Computed values

[PBEsol] ZnTe: maximum thickness-shear electromechanical coupling coefficient k² = 0.2 %, max. clamped-film piezoelectric constant e31,f = 0.08 C m⁻², maximum energy harvesting figure of merit e31,f²/ε = 0.1 GPa
[PBEsol] tetragonal GeS2 (I-42d): maximum thickness-shear electromechanical coupling coefficient k² = 0.6 %, max. clamped-film piezoelectric constant e31,f = 0.16 C m⁻², maximum energy harvesting figure of merit e31,f²/ε = 0.3 GPa